Ag₂CuF₄ (Cmce), biaxially strained by +1% in the (001) plane | SevenNet-0 (machine-learned potential) (remark: doubtful: it relaxed to a cell whose proportions differ from the given one's by over 8%) | average volume per atom 16.3 Å3/atom
La₄O₇Pd (C2/m) | rev-vdW-DF2 | theoretical lowest direct bandgap 0.843 eV
1T-Se₂Ti, ε_[11-20] = -0.75%, uniaxial | MGGAC | mean density of states in a window of roughly ±0.2 eV centred on E_F 0.146 states/eV per atom
LaPt₃RhRu (Imma) | DFT (PBEsol) | mean density of states in a window of roughly ±0.4 eV centred on E_F 0.930 states/eV per atom | Voigt–Reuss–Hill shear modulus 86.44 GPa | E_VRH 227.3 GPa | Poisson's ratio (Voigt–Reuss–Hill average) 0.315 | longitudinal acoustic velocity (polycrystalline average) 4.697 km s⁻¹ | transverse sound velocity v_t of the polycrystalline aggregate 2.442 km s⁻¹
C₂₀H₁₃Br₂Sb (P-1) | PET-OMat-S+D3(BJ) (machine-learned potential) (remark: doubtful: it relaxed to a cell whose proportions differ from the given one's by over 8%) | lowest ω_opt(Γ) (< 0 if imaginary) 37.42 cm^-1
Ge5Si7C4 (Pm), +2% uniaxial strain along [001] | DFT (PBEsol) | average volume per atom 15.6 Å3/atom
BiO₇Sc₃ (Cmcm), at the lattice parameters of Y₃BiO₇ | r2SCAN meta-GGA (remark: doubtful) | m_h* (harmonic average over directions) 1.588 m_0
NbSeTa (I4mm) | mTASK | mean density of states in a window of roughly ±0.4 eV centred on E_F 0.486 states/eV per atom
SSe₃Te₂Zr₃ (P3m1) | MS-B86bl | mean density of states in a window of roughly ±0.2 eV centred on E_F 0.218 states/eV per atom
GaSb₂Se (R3m) | SevenNet-l3i5 (machine-learned potential) | average volume per atom 27.8 Å3/atom
B₂FeW₂ (P4/mbm), ε_[001] = +0.5%, uniaxial | DFT (PBEsol) | ⟨ε_⊥⟩ -0.174 %
CrCs₂F₆Na (Fm-3m) | TPSS | maximum atom-resolved spin moment 2.803 μ_B